DFT results

| Compound | Space group | Functional | ΔE_f [eV/atom] |
|---|---|---|---|
| I1 Na3 O4 | Pmn21 | DFT-r2SCAN | -1.30 |
| Fe1 Ir1 | R-3m | DFT-r2SCAN | -0.12 |
| Cu6 La2 P5 | I4/mmm | DFT-r2SCAN | -0.67 |
| Ga1 Hg3 I1 | P1 | r²SCAN+rVV10 | -0.08 |
| Cd1 O8 P2 Zn2 | P-1 | DFT-r2SCAN | -2.10 |
| As2 Ba1 Pd4 | Cmmm | DFT-r2SCAN | -0.67 |
| F6 Na1 Rb2 Tc1 | I4/mmm | DFT-r2SCAN | -2.77 |
| Ra2BiCmO6 | C2/m | DFT-r2SCAN | -2.52 |
| Mo1 O6 Ra2 Y1 | Immm | r²SCAN+U | -3.02 |
| Br8 Cs1 Ir1 Tl2 | P2/m | r²SCAN+rVV10 | -0.80 |
| Ir1 Li1 Sn1 Zr1 | F-43m | DFT-r2SCAN | -0.85 |
| Fe2 Ir1 Mn1 | P4/mmm | DFT-r2SCAN | -0.19 |